Simulation summary

Within HSE06 ΔSCF on r2SCAN+rVV10 geometries, an N atom (in C2H6N; bonded to 2 C, and to C of the surface) of reacted Sn(NMe2)4 (split into C7H21N3Sn (with CH3 from the slab, with no bond to the surface) and C2H6N (on Si)) on α-cristobalite-type SiO2(101) with 4.9 CH3/nm² attached to surface silicon atoms (adsorbate coverage of 0.61 per nm²) (remark: not checked against measurements; other products may be lower) is found to have a core-level N 1s binding-energy shift (relative to N bonded to 2 C and Sn in gaseous Sn(NMe2)4) of 1.47 eV. An N atom (bonded to 2 C and Si) of intact adsorbed SiMe2(NMe2)2 on a-HfO2 with OH coverage of 6.7 nm⁻² (adsorbate coverage of 0.84 per nm²) was studied in HSE06 ΔSCF on r2SCAN+rVV10 geometries (remark: not checked against measurements; one small patch, and a learned potential made the glass), where its core-level N 1s binding-energy shift (relative to N bonded to 2 C and Si in gaseous SiMe2(NMe2)2) equals -0.40 eV. Within r2SCAN ΔSCF, the point defect Cd_Si in beta-Si3N4 (charge -2, atom: N with 2 Si at 1.63 to 1.64 Å and 1 Cd at 2.07 Å, 2.1 Å from the defect) (remark: such values missed their lab check) is found to have a core-level N 1s binding-energy shift (relative to the same site in the perfect crystal) of -2.63 eV, a core-level N 1s binding-energy shift (relative to the mean over N's sites in the perfect crystal) of -2.53 eV, an initial-state part of the N 1s shift (relative to the same site in the perfect crystal) of -2.46 eV and a final-state (screening) part of the N 1s shift (relative to the same site in the perfect crystal) of -0.17 eV. Si on Ga's site next to a vacancy of Ga in wurtzite GaN in P63mc (charge -2, atom: N with 1 Si at 1.69 Å and 2 Ga at 1.89 to 1.90 Å, 1.7 Å from the defect) was studied in HSE06 ΔSCF on r2SCAN geometries (remark: such values missed their lab check), where its core-level N 1s binding-energy shift (relative to the perfect crystal) equals -1.55 eV. The point defect Bi_Si in N2 O1 Si2 in Cmc21 (charge +1, atom: N with 2 Si at 1.73 Å and 1 Bi at 2.03 Å, 2.0 Å from the defect) was studied in HSE06 ΔSCF on r2SCAN geometries (remark: such values missed their lab check), where its core-level N 1s binding-energy shift (relative to the perfect crystal) equals 1.00 eV. Within r2SCAN ΔSCF on r2SCAN+rVV10 geometries, an N atom (bonded to 2 C and Si) of intact adsorbed SiH(NMe2)3 on adsorbate-free Rh(111) (adsorbate coverage of 1.01 per nm²) (remark: not checked against measurements; partly dissociated, with a bond stretched by over 18%; at best metastable, as a reacted form is lower) is found to have a core-level N 1s binding-energy shift (relative to N bonded to 2 C and Si in gaseous SiH(NMe2)3, after adding the adsorbate-free surface's work function) of -0.76 eV, an initial-state part of the N 1s shift (relative to N bonded to 2 C and Si in gaseous SiH(NMe2)3, after adding the adsorbate-free surface's work function) of 1.17 eV and a final-state (screening) part of the N 1s shift (relative to N bonded to 2 C and Si in gaseous SiH(NMe2)3, after adding the adsorbate-free surface's work function) of -1.93 eV. An N atom (bonded to 2 C and Si, and to Si of the surface) of intact adsorbed SiMe3(NMe2) on bare Si(100), with buckled dimers (p(2×2)) (coverage 0.85 per nm²) was studied in r2SCAN ΔSCF on r2SCAN+rVV10 geometries (remark: not checked against measurements), where its core-level N 1s binding-energy shift (relative to N bonded to 2 C and Si in gaseous SiMe3(NMe2)) equals 1.71 eV, its initial-state part of the N 1s shift (relative to N bonded to 2 C and Si in gaseous SiMe3(NMe2)) equals 3.90 eV and its final-state (screening) part of the N 1s shift (relative to N bonded to 2 C and Si in gaseous SiMe3(NMe2)) equals -2.19 eV. Within RPBE ΔSCF on r2SCAN+rVV10 geometries, an N atom (bonded to 2 C, and to Al and Ru of the surface) of intact adsorbed pyridine on clean RuAl(110) surface (adsorbate coverage of 1.00 per nm²) (remark: not checked against measurements) is found to have a core-level N 1s binding-energy shift (relative to N bonded to 2 C in gaseous pyridine, after adding the adsorbate-free surface's work function) of -1.52 eV.